With HSE06 + SOC, we obtain for holes in MgTa2O6 (P321) a Seebeck coefficient at 600 K (doping 1e+18 per cm³) of 832 μV/K, a Seebeck coefficient at 600 K (doping 1e+19 per cm³) of 633 μV/K, a Seebeck coefficient at 600 K (doping 1e+20 per cm³) of 435 μV/K and a Seebeck coefficient at 600 K (doping 1e+21 per cm³) of 236 μV/K. Calculations on U20Si16C3 (P6/mmm) with r2SCAN meta-GGA yield a net moment of 0.86 μB per atom. With r2SCAN meta-GGA, we obtain for calciotantite (CaTa<sub>4</sub>O<sub>11</sub>) (remark: signs depend on the cell's orientation) a piezoelectric strain coefficient (d14) of -3.0 pC/N. With r²SCAN+U and HSE06, we obtain for Ba2Co(AsO4)2 (P-1) a highest polar longitudinal frequency of 898 cm-1.